First-principles data

DFT (LDA) gives polar orthorhombic (Pca21) ZrO2 with Al on 6.25% of the cation sites and compensating vacancies on 1.56% of the O sites (clamped to the polar phase's (001) plane at 0% biaxial strain, in its own lowest orientation, one quasi-random Zr30Al2O63 cell) (remark: not checked against measurements) a short lattice constant of the pseudocubic cell of 5.000 Å, an intermediate pseudo-cubic cell parameter of 5.018 Å and a longest pseudocubic lattice parameter of 5.190 Å.

DFT (r2SCAN) gives Hf0.5Zr0.5O2:Ti (Pca2₁, Ti on 6.25% of cation sites) (clamped to the polar phase's (111) plane at -2% biaxial strain, in its own lowest orientation, one quasi-random Hf15Zr15Ti2O64 cell) (remark: not checked against measurements) a short lattice constant of the pseudocubic cell of 5.005 Å, an intermediate pseudo-cubic cell parameter of 5.022 Å and a longest pseudocubic lattice parameter of 5.212 Å.

DFT (LDA) gives tetragonal (P42/nmc) ZrO2 with Sr on 3.12% of the cation sites and compensating vacancies on 1.56% of the O sites (stress-free, one quasi-random Zr31SrO63 cell) (remark: not checked against measurements) a short lattice constant of the pseudocubic cell of 5.049 Å, an intermediate pseudo-cubic cell parameter of 5.049 Å and a longest pseudocubic lattice parameter of 5.114 Å.

hybrid DFT (HSE06) gives t-ZrO2:Sb (P42/nmc) with 6.25% Sb on the cation sublattice and 1.56% charge-compensating V_O on the O sublattice (stress-free, one quasi-random Zr30Sb2O63 cell) (remark: not checked against measurements; the tetragonal cell is distorted, and is tetragonal only on average) a short lattice constant of the pseudocubic cell of 5.092 Å, an intermediate pseudo-cubic cell parameter of 5.107 Å and a longest pseudocubic lattice parameter of 5.229 Å.

DFT (LDA) predicts that tetragonal (P42/nmc) HfO2 with uncompensated O vacancies on 3.12% of the O sites (stress-free, Hf32O62 cell) (remark: not checked against measurements) has a short lattice constant of the pseudocubic cell of 4.996 Å, an intermediate pseudo-cubic cell parameter of 4.996 Å and a longest pseudocubic lattice parameter of 5.096 Å.

DFT (r2SCAN) gives monoclinic (P21/c) HfO2 with Ce on 6.25% of the cation sites, with the dopants filling adjacent cation planes in turn, normal to the polar phase's c axis (stress-free, Hf30Ce2O64 cell) a short lattice constant of the pseudocubic cell of 5.143 Å, an intermediate pseudo-cubic cell parameter of 5.204 Å and a longest pseudocubic lattice parameter of 5.325 Å.

DFT (PBEsol) gives monoclinic P21/c Hf0.5Zr0.5O2 with 3.12% cation-site Ca doping and 1.56% of O sites vacant for charge compensation (clamped to the polar phase's (111) plane at -1% biaxial strain, in its own lowest orientation, one quasi-random Zr16Hf15CaO63 cell) (remark: not checked against measurements; the monoclinic phase is strongly distorted) a short lattice constant of the pseudocubic cell of 5.059 Å, an intermediate pseudo-cubic cell parameter of 5.163 Å and a longest pseudocubic lattice parameter of 5.369 Å.

DFT (LDA) gives monoclinic ZrO2, space group P21/c, with Ge substituted on 6.25% of the cation sublattice (clamped to the polar phase's (001) plane at +1% biaxial strain, in its own lowest orientation, one quasi-random Zr30Ge2O64 cell) (remark: not checked against measurements) a short lattice constant of the pseudocubic cell of 5.048 Å, an intermediate pseudo-cubic cell parameter of 5.115 Å and a longest pseudocubic lattice parameter of 5.280 Å.